Crystal	Space group	Theory	Remark	Result
BaCaF4	I41/amd	r2SCAN	-	electron band mass 0.55 mₑ
Ir2ZnSn2	P-3m1	r2SCAN	metallic, and in good metals electrons carry most of the heat	κe (Wiedemann–Franz, 300 K) 46 W m⁻¹ K⁻¹; Pugh's ratio B/G 2.74; longitudinal wave speed cL 4.33 km s⁻¹; transverse sound velocity 2.15 km s⁻¹; Debye velocity 2.41 km s⁻¹; TD 273 K; minimum lattice thermal conductivity 0.70 W m⁻¹ K⁻¹
Hf3Zn7Al2	R-3m	r2SCAN	-	cell volume per atom 15.8 Å³/atom
HfV₆P₄	No. 187	r2SCAN	-	5d orbital population per Hf atom (occupied states) 3.2; EF-referenced center of mass of the occupied Hf 5d partial DOS -3.28 eV; 3d orbital population per V atom (occupied states) 4.1; EF-referenced center of mass of the occupied V 3d partial DOS -2.15 eV; 3p orbital population per P atom (occupied states) 3.7; EF-referenced center of mass of the occupied P 3p partial DOS -4.83 eV
BaPtCuBi2	P21/m	r²SCAN+rVV10	-	optical reflectivity R at 450 nm 44 %; optical reflectivity R at 550 nm 43 %; optical reflectivity R at 633 nm 41 %; optical reflectivity R at 650 nm 41 %
Na₂NiVF₇	No. 74	r²SCAN+U	-	energy above the convex hull 7 meV per atom; mass per unit volume 3.48 g/cc
Zn₆Ga₅	No. 12	r2SCAN	-	average Bader volume per Zn atom 15.5 Å3; average Bader volume per Ga atom 17.9 Å3
Sc4PtIn3	P4/mmm	r2SCAN	-	modulus of rigidity 38.1 GPa; E 98.7 GPa; Poisson's ratio σ 0.29; mass per unit volume 7.00 g/cc; bulk modulus of elasticity 80.0 GPa; A^U 1.1